Calculated properties

When substitutional Si on the In site (Si_In) in ZnInGaO4 [R3m] (ordered host, defect charge +1, carrier scattering of phonons omitted, direction-averaged) is calculated with r2SCAN + T-matrix and Boltzmann transport (remark: this method missed its lab check on dopants that give free carriers; the defect's scattering is probably a little low; the real, disordered material conducts heat much less well), the threshold defect concentration (lowering the lattice thermal conductivity at 300 K by 10%) is 8e+19 cm⁻³.